DFT results

Q: What does PBEsol give for Au5Cu3 (space group P4/mmm)?
A: The bulk modulus B0 is 172 GPa.

Task: estimate the PET-MAD-S 1.6 (machine-learned potential) result for Au1 Ni3 Se1 (space group Pm-3m).
Answer: wavenumber of the lowest-lying optical phonon at the Brillouin zone centre (negative if imaginary) -138.5 cm⁻¹

Task: estimate the GW (G0W0@r²SCAN) result for Bi1 Cs2 I6 In1 (space group Fm-3m) (biaxial ε∥ = +1.5%, (111) plane).
Answer: calculated minimum direct band gap 1.276 eV

Task: estimate the r2SCAN result for Hf3 Pt1 (space group Cmcm).
Answer: crystal density 14.69 g cm⁻³, mean nearest-neighbour distance 2.726 Å, unit-cell parameter a 3.287 Å, unit-cell edge length b 11.07 Å, lattice parameter c 9.077 Å and ⟨dNN⟩ (Pt site, 6-fold coordination) 2.732 Å